First-principles data

Calculations on a neutral Cu interstitial (Cu(i)) in monoclinic VSbO5 in C2/c, no. 15 (vs. pure elements, 28 atoms/cell) with HSE06 hybrid DFT (remark: doubtful: it includes the strain energy of another functional's geometry) yield a defect formation energy of 0.8 eV.
With r2SCAN meta-GGA, we obtain for neutral antisite Ni on the Co sublattice (Ni(Co)) (next to 9 Co and 3 Ni) in monoclinic Co4PdNi3 in C2/m, no. 12 (vs. pure elements, 32 atoms/cell) a defect formation energy of 0.0 eV.